[HSE] near-interface Al_Ga plus H in an a-HfO2/a-InGa3Zn2O8 stack, 3.0 Å into the amorphous InGa3Zn2O8 from interface 1 (remark: one site in one model; not checked against measurements): E_b(H) at E_F = E_V of a-InGa3Zn2O8 (vs. free H atom, E_b > 0 means bound) = 5.86 eV, E_b(H) at E_F = midgap of a-InGa3Zn2O8 (vs. free H atom, E_b > 0 means bound) = 4.43 eV, binding energy of H relative to a free H atom (positive if bound), Fermi level at the CBM of amorphous InGa3Zn2O8 = 3.00 eV